Simulation summary

We ran HSE06-D3(BJ)//r²SCAN+rVV10 on the etch step (*N)TiF3 + HCl(g) → *NH + TiClF3(g) (HCl breaking the last Ti-N back bond; once the site has reacted with 2 HF; Ti in place of the reacting Si atom; the site also has a dative bond to *NH; the site also has a dative bond to *NH2) on β-Si3N4(0001) with 6.0 NH2 and 6.0 NH per nm² (1.50 nm² cell) (remark: r2SCAN+rVV10 missed its lab check on barriers; a higher saddle may lie on the way; a lower path may exist; a proton is already shared or passed in the adsorbed state; the reference surface relaxed to a lower form) and found that its activation energy from the adsorbed state is 4.33 eV. When the gas-phase dissociative ionization e⁻ + Zr(tBu)(OMe)3 → Zr(OMe)3⁺ + tBu + 2 e⁻ is calculated with r²SCAN-D4//ωB97X-D3(BJ) (remark: not checked against measurements), the thermodynamic energy threshold E$_{thr}$ at 0 K is 8.19 eV. When Ga substituting for As near the interface of Al$_{2}$O$_{3}$ with the cation-terminated In$_{0.5}$Ga$_{0.5}$As(001) surface (In$_{0.5}$Ga$_{0.5}$As side of interface 1 (upper cation-terminated (001) face, against Al$_{2}$O$_{3}$), 5.0 Å deep, coordinated by 2 Ga + 2 In) is calculated with TASK (remark: one site in one model; the same calculation in HSE06 missed its lab check), the E$_{t}$ − E$_{v}$ (0/-1), In$_{0.5}$Ga$_{0.5}$As is 0.32 eV and the E$_{t}$ − E$_{v}$ (-1/-2), In$_{0.5}$Ga$_{0.5}$As is 0.73 eV. When a pair made of Ga on the Si site and H in an interstitial position in 4H-silicon carbide (4H polytype, charge -1, spin 1/2, on the quasi-cubic site of Si, about Cs symmetry, nucleus: Si with 4 C at 1.89 to 1.91 Å and 1 H at 2.00 Å, 2.0 Å from the atom with the most spin) is calculated with PBEsol on HSE06 geometries (remark: this charge is never the stable one; the isotropic part lacks core polarization), the A$_{iso}$(²⁹Si) is -43.7 MHz and the ²⁹Si anisotropic HFCC A$_{aniso}$ (A∥ = A$_{iso}$ + 2A_aniso) is 0.17 MHz. We ran RPBE//rev-vdW-DF2 on AlH(N(CH$_{3}$)$_{2}$)2* → AlH(N(CH$_{3}$)$_{2}$)* + N(CH$_{3}$)$_{2}$* over RuAl(110), Al/Ru termination and found that its energy barrier for the surface reaction from the adsorbed initial state is 0.34 eV and its E$_{TS}$ relative to the gas-phase reactant is -1.43 eV. When isolated H adatom on an unsupported TiS$_{3}$ monolayer is calculated with rev-vdW-DF2, the charge state with the lowest formation energy at midgap E$_{F}$ is 1 e. When a Zn atom (bonded to 4 O; 3.51 Å from the defect) at interstitial H (charge +1; as a hydroxyl; nearest metals Zn at 2.3 Å, Zn at 2.5 Å, Zn at 2.5 Å, In at 2.6 Å and Zn at 2.7 Å) in amorphous In-Zn oxide (In:Zn = 1:2) is calculated with LAK on r²SCAN geometries (remark: such values missed their lab check; a learned potential made the glass), the ⁶⁷Zn NMR quadrupolar coupling parameter C_Q is 17.9 MHz. We ran B3LYP-D4/C-PCM on Si(SiH$_{3}$)(OH)$_{2}$-SiH$_{3}$ (Si cluster model), second transition state of Si-Si bond hydrolysis in water (1 further explicit water, in pure water, associative path; at this point: Si-Si breaks and H transfer) and found that its length of the Si–Si bond to the leaving group is 3.178 angstrom and its magnitude of the imaginary wavenumber is 126 cm^-1. We ran rev-vdW-DF2//r²SCAN+rVV10 on the reaction Ga(C2H5)3(g) + H* → Ga(C2H5)2* + C2H6(g) (exchange with a surface group; the molecule's C atom bonds to the surface group's H atom, and the rest of the molecule stays on the surface) at a surface P atom on H-covered GaP(001)-2×2 (one H on each dimer, 1.18 nm² cell) (remark: not checked against measurements) and found that its activation energy from the adsorbed state is 0.79 eV, its TS energy vs. separated reactants is -0.28 eV and its reverse activation energy from the adsorbed products is 1.12 eV. When a pair made of Sn on a lattice site and H in an interstitial position in diamond-cubic germanium (at the measured lattice, charge 0, spin 1/2, about C3v symmetry, nucleus: H with 1 Ge at 1.64 Å, part of the defect, 4.48 Å from the atom with the most spin) is calculated with PBEsol on HSE06 geometries (remark: this charge is never the stable one; not a gapped ground state in this method; sensitive to the k-mesh), the ¹H isotropic hyperfine coupling constant is 83.2 MHz, the ¹H anisotropic hyperfine constant b (A∥ = a + 2b) is 0.06 MHz and the Voronoi spin population of the atom is 0.046 electrons. When an O atom (bonded to 3 In and 1 Ga; 2.80 Å from the defect) at an O vacancy holding one H (charge -1; as H on metal; the missing O was bonded to 3 In and 1 Ga; nearest metals Ga at 1.5 Å, In at 2.4 Å, In at 2.4 Å, In at 2.5 Å and Ga at 3.6 Å) in amorphous In-Ga-O with In:Ga = 1:1 is calculated with LAK on r²SCAN geometries (remark: such values missed their lab check; a learned potential made the glass; it may ionize in a larger cell; metals trap two of the electrons, and in HSE06 such forms are almost never as stable as charge +1), the ¹⁷O NMR quadrupolar coupling parameter C_Q is -1.94 MHz. When the recoil ejection of OH from the surface of rearranged form of amorphous HfO2 with F, then modified (added HF: 3.3 per nm²) (COM kick to OH along the outward normal, 3 O-Hf bonds to slab, group's O at depth 3.07 Å from topmost atom, A$_{cell}$ = 1.19 nm², T = 0 K) is calculated with r²SCAN+rVV10 on r²SCAN geometries (remark: not checked against measurements; a learned potential made the glass), the energy cost of removing a neutral OH group with both fragment and surface held rigid is 6.83 eV.